Simulation summary

K<sub>5</sub>Li<sub>3</sub>O<sub>4</sub> (potassium lithium oxide) (#215) by HSE06 → density 2.170 g/cm³, mean distance to the nearest neighbour 2.564 Å, lattice constant a 5.986 Å, mean distance from Li to its 4 nearest neighbours 2.564 Å, mean distance from K to its 4 nearest neighbours 2.610 Å
O (Cmcm), at 6 GPa by r2SCAN+D3(BJ) → lattice constant a 6.916 Å, lattice constant b 3.761 Å, lattice constant c 2.936 Å, density 2.783 g/cm³ [observed: O2 (solid) at ambient pressure: density = 1.4 g/cm³]
Li-Zr-Rh-Pb compound LiZrRhPb (#216) by PBEsol → mean electron mass 2.63 electron masses
ZrVB<sub>4</sub> (zirconium vanadium boride) (#191), superlattice period 1 + 1 by r2SCAN → volume 9.0 Å³ per atom
Cu<sub>2</sub>Ga<sub>2</sub>S<sub>5</sub> (copper gallium sulfide) (#164) by v2-sregTM → density of states within about 0.2 eV of the Fermi level 0.480 states/eV per atom
RbOsF<sub>6</sub> (rubidium osmium fluoride) (#166) by vdW-DF2 → net moment 0.38 μB per atom
MgRb<sub>2</sub>SiSe<sub>4</sub> (#121), constrained to the Rb<sub>2</sub>MgSiS<sub>4</sub> lattice by PBEsol → lowest optical phonon at the zone centre (negative if imaginary) 69.69 cm⁻¹
CaMg<sub>2</sub>H<sub>6</sub> (calcium magnesium hydride) (#123), under biaxial strain of +1.6% in the (110) plane by HSE06 → computed smallest direct gap 3.467 eV